DFT results

[HSE06] AuAg2Te2 (space group C2/m), +2.4% biaxial strain in the (010) plane, other dimensions held: calculated band gap = 0.00 eV